Simulation summary

1. film of KF(100) (Fm3̄m) on Na₂HgO₂(001) (I4/mmm): r²SCAN+rVV10 interface separation energy 0.295 J m-2, minimum atom–atom distance between film and substrate 2.48 angstrom, interface dipole barrier -0.387 eV
2. Cmcm BaPd(010) on Fd-3m TiW(110) [bcc (110)], fit 2: r²SCAN+rVV10 interface separation energy 1.85 J m-2, minimum atom–atom distance between film and substrate 2.46 angstrom, contact potential difference V_CPD -2.59 eV